At the ωB97X-D3(BJ) level, the gas-phase reaction of PtCl2(CO)2 with HBr giving the oxidative-addition product PtHBrCl2(CO)2 shows a Hirshfeld partial charge on Pt in the reaction product of 0.43 e.
According to HSE06-D3(BJ)//r2SCAN+rVV10, the reaction AsH3(g) + Cl* → AsH2* + HCl(g) (exchange with a surface group; the molecule's H atom bonds to the surface group's Cl atom, and the rest of the molecule stays on the surface) at a surface In atom on otherwise clean (110)-oriented InP surface (adjacent P-H group, surface supercell of 1.47 nm²) (remark: not checked against measurements) has an E_ads of the unreacted molecule (negative = bound) of -1.04 eV, a reaction energy after desorption of the gaseous product, relative to the separated reactants of 0.65 eV, an energy of reaction from isolated reactants to adsorbed products, before any product desorbs of 0.20 eV and a product desorption energy of 0.45 eV.
According to RPBE on rescaled r2SCAN geometries, an unsupported 0.8-nm-thick nanosheet with (10-10) faces, made of Pd-Al compound Pd2Al3 (P-3m1) (atomic layers: 7, termination: Al on both faces) (remark: this method missed its lab check on elements' work functions) has an electron work function of 3.94 eV.
At the r2SCAN+rVV10 level, the etch step CHF3(g) → CF2 (near the surface, with no covalent bond to it) + F (on 1 C) + H (on 1 C) (CHF3 breaking its C-F bond) on symmetric-dimer (2×1) reconstruction of bare diamond(100) (1.01 nm² surface cell) (remark: r2SCAN+rVV10's magnetism here may be an artefact) shows a zero-point energy correction to the adsorption energy prior to reaction of 0.03 eV and a ZPE(product) − ZPE(separated reactants) of -0.04 eV.
At the hybrid DFT (HSE06) level, Hf on Si's site near the interface of monoclinic HfO2(001) on amorphous SiO2 (distance to interface 2 = 1.6 Å, in a-SiO2, O coordination number 4) (remark: one site in one model) shows a net spin moment of the cell at charge 0 of 0.00 Bohr magnetons, a length of the shortest bond formed by the Hf atom, with O, charge state 0 of 1.901 Å and an IAO atomic charge of Hf for the defect in charge state 0 of 1.59 e.
At the rev-vdW-DF2 level, Cl loss from adsorbed Al(CH3)2Cl to give Al(CH3)2* and Cl* on the Al/Co termination of CoAl(110) after preadsorption of 6.6 CH3/nm² (surface cell area 0.91 nm²) (remark: this method puts whole depositions too far uphill; the layer rearranges into a higher form than its reference, and a lower one may exist; an adsorbed state may be short-lived) shows a reaction energy with each species adsorbed separately of 0.12 eV.
At the HSE06 ΔSCF on r2SCAN+rVV10 geometries level, a surface Hf atom (bonded to 6 O, and to O of the adsorbate; 1.8 Å below the adsorbate-free surface's top heavy atom) beside the adsorbed product of the step O-SiH2(NEt2)* + H2O → O-SiH2(OH)* + HNEt2 (earlier: SiH2(NEt2)2 binds at O-H and loses NEt2 as HNEt2) on hydroxylated m-HfO2(-111) with terminal and bridging OH coverages of 2.3 and 2.3 nm⁻² (adsorption density 0.76 nm⁻²) (remark: its lab check passed, but had no case like this; its calibration, in a metal, may not carry over; the product may have lower forms; less sure for a transition metal in a compound) shows a binding energy Eb of the hafnium 4f7/2 level with respect to the vacuum level of the surface without adsorbates (calibrated to one measured line) of 21.46 eV.
At the DFT (r2SCAN) level, an unsupported 2.95-nm-thick nanosheet with (110) faces, made of tungsten silicide WSi2 (I4/mmm) (number of atomic layers: 13, T: 300 K, transport axis: [1-10]) (remark: not checked against measurements) shows a width-normalized ballistic conductance of 8.41 G₀/nm, a G_ballistic/A of 0.221 ×10¹⁵ S/m², a ballistic G/A as a fraction of the bulk value of 1.68 and a fraction of bulk conductivity at the same constant scattering time of 0.831.
According to PBEsol on r2SCAN geometries, Sb on Si's site in TiSi (Pnma) (remark: not checked against measurements) has a Sb impurity formation energy, referenced to bulk Sb and bulk Si of 1.92 eV.
According to optB86b-vdW on r2SCAN geometries, Ag migration by the vacancy mechanism in OsAl (Pm-3m) (on Al's site, paired with a vacancy of Al, rich limits set by the pure elements or spontaneous vacancies, ignoring other compounds) (remark: the same calculation in r2SCAN missed its lab check; an upper bound; diffusion in real samples may be far faster) has an activation energy of diffusion with equilibrium vacancies, Os-rich of 4.66 eV and an activation energy of diffusion with equilibrium vacancies, Al-rich of 5.40 eV.
According to hybrid DFT (HSE06), La on Zr's site next to W on Hf's site in HfZrO4 (Pc) (polar orthorhombic phase, Hf and Zr in alternate (001) planes, charge -3, spin 1, about C1 symmetry, nucleus: O with 2 Zr at 2.14 to 2.22 Å, 1 W at 2.21 Å and 1 Hf at 2.24 Å, 2.21 Å from the atom with the most spin) has a p contribution to the site's PAW-sphere spin magnetisation of 0.017 electrons.
At the r2SCAN+rVV10 level, polar orthorhombic (Pca21) Hf0.5Zr0.5O2 with C on 3.12% of the anion sites and compensating vacancies on 3.12% of the O sites (stress-free, one quasi-random Hf16Zr16C2O60 cell) shows an average Bader charge of Hf of 2.69 e, an average Bader charge of Zr of 2.65 e, an average Bader charge of C of -1.97 e and an average Bader charge of O of -1.36 e.